MgZnSe2 (P3m1), -0.5% biaxial strain in the (0001) plane
functional: PBEsol
electron effective mass: 0.13 m_e